First-principles data

- Al5BN6 (space group P-62m): rev-vdW-DF2 energy of formation -1.03 eV per atom
- PtPdGe2 (space group Pmn21, orthorhombic): DFT-PBEsol energy of formation -0.52 eV per atom
- PbCdTe2 (space group R-3m, rhombohedral): DFT-r2SCAN (remark: doubtful: it includes the strain energy of another functional's geometry) energy of formation -0.44 eV per atom
- ordered W0.5Mo0.5Te2 (space group Pmn21, orthorhombic), 2D form, 1 monolayer: DFT-PBE (remark: doubtful: it includes the strain energy of another functional's geometry) energy of formation -0.18 eV per atom